Calculated properties

hexagonal ZrPdGe (P-6m2) by PET-OMAD-S (machine-learned potential) => cell volume per atom 16.9 Å3/atom
WC-type NbN, +0.75% shear strain between [1-100] and [0001] by LDA => DOS near E_F (about ±0.2 eV) 0.129 states/eV per atom
CrRu2Ir6 (C2/m), -0.8% biaxial strain in the (001) plane by r2SCAN-L => DOS near E_F (about ±0.2 eV) 0.934 states/eV per atom
trigonal Pb3Cd5S8 (P3m1) by PET-OMat-S (machine-learned potential) => enthalpy of formation -0.53 eV per atom